DFT results

## MnPdTe₂ (space group R3m, rhombohedral)
r2SCAN+rVV10 results
m(Mn): 4.00 Bohr magnetons
m(Pd): -0.11 Bohr magnetons